rhombohedral TiMn$_3$Ba$_4$O$_{12}$ (R-3m) by r2SCAN+U shifted to the HSE06 gap → direct absorption onset at α = 1 μm⁻¹ 3.71 eV, calculated absorption onset energy minus bandgap 0.11 eV, direct absorption onset at α = 10 μm⁻¹ 3.86 eV, optical absorption coefficient for vertical transitions at a wavelength of 589 nm 0.00 per μm, photovoltaic efficiency limit of a 0.5 μm film from direct optical transitions 0.5 %
triclinic C$_{16}$H$_{11}$MnN$_4$O$_3$ (P-1) by r2SCAN+rVV10 shifted to the HSE06 gap → direct absorption onset at α = 1 μm⁻¹ 3.50 eV, calculated absorption onset energy minus bandgap 0.05 eV, direct absorption onset at α = 10 μm⁻¹ 4.19 eV, optical absorption coefficient for vertical transitions at a wavelength of 589 nm 0.00 per μm, photovoltaic efficiency limit of a 0.5 μm film from direct optical transitions 0.8 %
triclinic C$_{24}$H$_{36}$F$_3$NO$_2$ (P1) by r2SCAN+rVV10 shifted to the HSE06 gap → direct absorption onset at α = 1 μm⁻¹ 5.57 eV, calculated absorption onset energy minus bandgap 0.22 eV, direct absorption onset at α = 10 μm⁻¹ 5.98 eV, optical absorption coefficient for vertical transitions at a wavelength of 589 nm 0.00 per μm, photovoltaic efficiency limit of a 0.5 μm film from direct optical transitions 0.0 %
triclinic V$_2$CrO$_6$ (P-1) by r2SCAN+U shifted to the HSE06 gap → direct absorption onset at α = 1 μm⁻¹ 2.84 eV, calculated absorption onset energy minus bandgap 0.08 eV, direct absorption onset at α = 10 μm⁻¹ 2.97 eV, optical absorption coefficient for vertical transitions at a wavelength of 589 nm 0.00 per μm, photovoltaic efficiency limit of a 0.5 μm film from direct optical transitions 6.3 %
trigonal ULiCsBr$_6$ (P-31c) by r2SCAN+U shifted to the HSE06 gap → direct absorption onset at α = 1 μm⁻¹ 3.14 eV, calculated absorption onset energy minus bandgap 0.01 eV, direct absorption onset at α = 10 μm⁻¹ 4.62 eV, optical absorption coefficient for vertical transitions at a wavelength of 589 nm 0.00 per μm, photovoltaic efficiency limit of a 0.5 μm film from direct optical transitions 0.8 %
monoclinic IrP$_3$O$_9$ (Cc) by r2SCAN shifted to the HSE06 gap → direct absorption onset at α = 1 μm⁻¹ 4.41 eV, calculated absorption onset energy minus bandgap 0.11 eV, direct absorption onset at α = 10 μm⁻¹ 4.76 eV, optical absorption coefficient for vertical transitions at a wavelength of 589 nm 0.00 per μm, photovoltaic efficiency limit of a 0.5 μm film from direct optical transitions 0.0 %
monoclinic AcLiTeO$_5$ (C2/c) by r2SCAN shifted to the HSE06 gap → direct absorption onset at α = 1 μm⁻¹ 4.93 eV, calculated absorption onset energy minus bandgap 0.38 eV, direct absorption onset at α = 10 μm⁻¹ 5.58 eV, optical absorption coefficient for vertical transitions at a wavelength of 589 nm 0.00 per μm, photovoltaic efficiency limit of a 0.5 μm film from direct optical transitions 0.0 %
AgMgAlF6 (P-31c) by r2SCAN shifted to the HSE06 gap → direct absorption onset at α = 1 μm⁻¹ 5.91 eV, calculated absorption onset energy minus bandgap 0.77 eV, direct absorption onset at α = 10 μm⁻¹ 8.79 eV, optical absorption coefficient for vertical transitions at a wavelength of 589 nm 0.00 per μm, photovoltaic efficiency limit of a 0.5 μm film from direct optical transitions 0.0 %
orthorhombic MoCdRbF$_6$ (Imma) by r2SCAN+U shifted to the HSE06 gap → direct absorption onset at α = 1 μm⁻¹ 5.21 eV, calculated absorption onset energy minus bandgap 2.02 eV, direct absorption onset at α = 10 μm⁻¹ 6.75 eV, optical absorption coefficient for vertical transitions at a wavelength of 589 nm 0.00 per μm, photovoltaic efficiency limit of a 0.5 μm film from direct optical transitions 0.1 %
monoclinic C$_9$H$_{14}$O$_6$ (P2$_1$) by r2SCAN+rVV10 shifted to the HSE06 gap → direct absorption onset at α = 1 μm⁻¹ 6.51 eV, calculated absorption onset energy minus bandgap 0.53 eV, direct absorption onset at α = 10 μm⁻¹ 7.30 eV, optical absorption coefficient for vertical transitions at a wavelength of 589 nm 0.00 per μm, photovoltaic efficiency limit of a 0.5 μm film from direct optical transitions 0.0 %
monoclinic C$_{12}$H$_{21}$NO$_2$ (Cc) by r2SCAN+rVV10 shifted to the HSE06 gap → direct absorption onset at α = 1 μm⁻¹ 7.35 eV, calculated absorption onset energy minus bandgap 0.14 eV, direct absorption onset at α = 10 μm⁻¹ 7.50 eV, optical absorption coefficient for vertical transitions at a wavelength of 589 nm 0.00 per μm, photovoltaic efficiency limit of a 0.5 μm film from direct optical transitions 0.0 %
trigonal PmTlGeCl$_6$ (P-31c) by r2SCAN+rVV10 shifted to the HSE06 gap (remark: 4f levels left out) → direct absorption onset at α = 1 μm⁻¹ 4.66 eV, calculated absorption onset energy minus bandgap 0.21 eV, direct absorption onset at α = 10 μm⁻¹ 4.77 eV, optical absorption coefficient for vertical transitions at a wavelength of 589 nm 0.00 per μm, photovoltaic efficiency limit of a 0.5 μm film from direct optical transitions 0.0 %
monoclinic AuBaO$_2$ (C2/m) by r2SCAN shifted to the HSE06 gap → direct absorption onset at α = 1 μm⁻¹ 3.31 eV, calculated absorption onset energy minus bandgap 0.56 eV, direct absorption onset at α = 10 μm⁻¹ 3.81 eV, optical absorption coefficient for vertical transitions at a wavelength of 589 nm 0.00 per μm, photovoltaic efficiency limit of a 0.5 μm film from direct optical transitions 2.3 %
monoclinic Sn$_9$TiO$_{20}$ (C2/m) by r2SCAN shifted to the HSE06 gap → direct absorption onset at α = 1 μm⁻¹ 4.03 eV, calculated absorption onset energy minus bandgap 0.76 eV, direct absorption onset at α = 10 μm⁻¹ 4.71 eV, optical absorption coefficient for vertical transitions at a wavelength of 589 nm 0.00 per μm, photovoltaic efficiency limit of a 0.5 μm film from direct optical transitions 0.1 %
tetragonal SnTiHfO$_6$ (P4$_2$nm) by r2SCAN shifted to the HSE06 gap → direct absorption onset at α = 1 μm⁻¹ 4.47 eV, calculated absorption onset energy minus bandgap 0.76 eV, direct absorption onset at α = 10 μm⁻¹ 4.92 eV, optical absorption coefficient for vertical transitions at a wavelength of 589 nm 0.00 per μm, photovoltaic efficiency limit of a 0.5 μm film from direct optical transitions 0.0 %
trigonal SnZn$_2$Tl$_3$F$_9$ (P-3m1) by r2SCAN shifted to the HSE06 gap → direct absorption onset at α = 1 μm⁻¹ 3.91 eV, calculated absorption onset energy minus bandgap 0.01 eV, direct absorption onset at α = 10 μm⁻¹ 4.23 eV, optical absorption coefficient for vertical transitions at a wavelength of 589 nm 0.00 per μm, photovoltaic efficiency limit of a 0.5 μm film from direct optical transitions 0.1 %
tetragonal Li$_2$RbSbS$_4$ (I-42m) by r2SCAN+rVV10 shifted to the HSE06 gap → direct absorption onset at α = 1 μm⁻¹ 3.78 eV, calculated absorption onset energy minus bandgap 0.49 eV, direct absorption onset at α = 10 μm⁻¹ 3.93 eV, optical absorption coefficient for vertical transitions at a wavelength of 589 nm 0.00 per μm, photovoltaic efficiency limit of a 0.5 μm film from direct optical transitions 0.5 %
triclinic SrSeO$_3$ (strontium selenite) (P1) by r2SCAN shifted to the HSE06 gap → direct absorption onset at α = 1 μm⁻¹ 5.88 eV, calculated absorption onset energy minus bandgap 0.08 eV, direct absorption onset at α = 10 μm⁻¹ 6.30 eV, optical absorption coefficient for vertical transitions at a wavelength of 589 nm 0.00 per μm, photovoltaic efficiency limit of a 0.5 μm film from direct optical transitions 0.0 %
orthorhombic MoMgRbF$_6$ (Imma) by r2SCAN+U shifted to the HSE06 gap → direct absorption onset at α = 1 μm⁻¹ 4.97 eV, calculated absorption onset energy minus bandgap 1.18 eV, direct absorption onset at α = 10 μm⁻¹ 7.92 eV, optical absorption coefficient for vertical transitions at a wavelength of 589 nm 0.00 per μm, photovoltaic efficiency limit of a 0.5 μm film from direct optical transitions 0.0 %
rhombohedral BiEuRa$_2$O$_6$ (R-3) by r2SCAN shifted to the HSE06 gap → direct absorption onset at α = 1 μm⁻¹ 3.47 eV, calculated absorption onset energy minus bandgap 0.16 eV, direct absorption onset at α = 10 μm⁻¹ 4.89 eV, optical absorption coefficient for vertical transitions at a wavelength of 589 nm 0.00 per μm, photovoltaic efficiency limit of a 0.5 μm film from direct optical transitions 1.3 %
monoclinic MgBiF$_5$ (C2/c) by r2SCAN shifted to the HSE06 gap → direct absorption onset at α = 1 μm⁻¹ 6.67 eV, calculated absorption onset energy minus bandgap 0.20 eV, direct absorption onset at α = 10 μm⁻¹ 6.83 eV, optical absorption coefficient for vertical transitions at a wavelength of 589 nm 0.00 per μm, photovoltaic efficiency limit of a 0.5 μm film from direct optical transitions 0.0 %
triclinic C$_{12}$H$_{18}$ClIrO (P-1) by r2SCAN+rVV10 shifted to the HSE06 gap → direct absorption onset at α = 1 μm⁻¹ 4.06 eV, calculated absorption onset energy minus bandgap 0.07 eV, direct absorption onset at α = 10 μm⁻¹ 4.78 eV, optical absorption coefficient for vertical transitions at a wavelength of 589 nm 0.00 per μm, photovoltaic efficiency limit of a 0.5 μm film from direct optical transitions 0.0 %
triclinic C$_{11}$H$_9$Cl$_2$N$_3$O$_5$ (P-1) by r2SCAN+rVV10 shifted to the HSE06 gap → direct absorption onset at α = 1 μm⁻¹ 3.57 eV, calculated absorption onset energy minus bandgap 0.02 eV, direct absorption onset at α = 10 μm⁻¹ 4.08 eV, optical absorption coefficient for vertical transitions at a wavelength of 589 nm 0.00 per μm, photovoltaic efficiency limit of a 0.5 μm film from direct optical transitions 0.7 %
monoclinic CaAgRbCl$_4$ (P2$_1$/m) by r2SCAN+rVV10 shifted to the HSE06 gap → direct absorption onset at α = 1 μm⁻¹ 5.10 eV, calculated absorption onset energy minus bandgap 0.20 eV, direct absorption onset at α = 10 μm⁻¹ 6.11 eV, optical absorption coefficient for vertical transitions at a wavelength of 589 nm 0.00 per μm, photovoltaic efficiency limit of a 0.5 μm film from direct optical transitions 0.0 %
orthorhombic Ca$_2$Cs$_3$H$_7$ (Cmmm) by r2SCAN+rVV10 shifted to the HSE06 gap → direct absorption onset at α = 1 μm⁻¹ 3.90 eV, calculated absorption onset energy minus bandgap 0.12 eV, direct absorption onset at α = 10 μm⁻¹ 4.71 eV, optical absorption coefficient for vertical transitions at a wavelength of 589 nm 0.00 per μm, photovoltaic efficiency limit of a 0.5 μm film from direct optical transitions 0.1 %
trigonal Cs$_3$ErP$_2$O$_8$ (P-3m1) by r2SCAN shifted to the HSE06 gap (remark: 4f levels left out) → direct absorption onset at α = 1 μm⁻¹ 7.17 eV, calculated absorption onset energy minus bandgap 0.51 eV, direct absorption onset at α = 10 μm⁻¹ 7.55 eV, optical absorption coefficient for vertical transitions at a wavelength of 589 nm 0.00 per μm, photovoltaic efficiency limit of a 0.5 μm film from direct optical transitions 0.0 %
Li2HgPdF8 (Cmmm) by r2SCAN shifted to the HSE06 gap → direct absorption onset at α = 1 μm⁻¹ 3.69 eV, calculated absorption onset energy minus bandgap 0.48 eV, direct absorption onset at α = 10 μm⁻¹ 5.06 eV, optical absorption coefficient for vertical transitions at a wavelength of 589 nm 0.00 per μm, photovoltaic efficiency limit of a 0.5 μm film from direct optical transitions 0.9 %
TbFe3(BO3)4 (P3_121, no. 152) by r2SCAN+U shifted to the HSE06 gap (remark: 4f levels left out) → direct absorption onset at α = 1 μm⁻¹ 3.85 eV, calculated absorption onset energy minus bandgap 0.08 eV, direct absorption onset at α = 10 μm⁻¹ 4.13 eV, optical absorption coefficient for vertical transitions at a wavelength of 589 nm 0.00 per μm, photovoltaic efficiency limit of a 0.5 μm film from direct optical transitions 0.2 %
LuICl2 (C2/m) by r2SCAN+rVV10 shifted to the HSE06 gap → direct absorption onset at α = 1 μm⁻¹ 4.95 eV, calculated absorption onset energy minus bandgap 0.31 eV, direct absorption onset at α = 10 μm⁻¹ 5.02 eV, optical absorption coefficient for vertical transitions at a wavelength of 589 nm 0.00 per μm, photovoltaic efficiency limit of a 0.5 μm film from direct optical transitions 0.0 %
monoclinic PdCuBaF$_6$ (C2) by r2SCAN shifted to the HSE06 gap → direct absorption onset at α = 1 μm⁻¹ 4.42 eV, calculated absorption onset energy minus bandgap 0.32 eV, direct absorption onset at α = 10 μm⁻¹ 4.85 eV, optical absorption coefficient for vertical transitions at a wavelength of 589 nm 0.00 per μm, photovoltaic efficiency limit of a 0.5 μm film from direct optical transitions 0.0 %
monoclinic Zn$_2$CaK$_2$Se$_4$ (C2/m) by r2SCAN+rVV10 shifted to the HSE06 gap → direct absorption onset at α = 1 μm⁻¹ 2.93 eV, calculated absorption onset energy minus bandgap 0.15 eV, direct absorption onset at α = 10 μm⁻¹ 4.12 eV, optical absorption coefficient for vertical transitions at a wavelength of 589 nm 0.00 per μm, photovoltaic efficiency limit of a 0.5 μm film from direct optical transitions 5.0 %
InNbF6 (R-3) by r2SCAN shifted to the HSE06 gap → direct absorption onset at α = 1 μm⁻¹ 3.81 eV, calculated absorption onset energy minus bandgap 0.00 eV, direct absorption onset at α = 10 μm⁻¹ 3.91 eV, optical absorption coefficient for vertical transitions at a wavelength of 589 nm 0.00 per μm, photovoltaic efficiency limit of a 0.5 μm film from direct optical transitions 0.2 %